| Formula | Symmetry | Method | Shear modulus [GPa] | Young's modulus [GPa] |
|---|---|---|---|---|
| Sc5TaC4 | C2, #5 | r²SCAN | 99 | 236 |
| Ba2CuO2Br | R-3m, #166 | r2SCAN+rVV10 | 15 | 41 |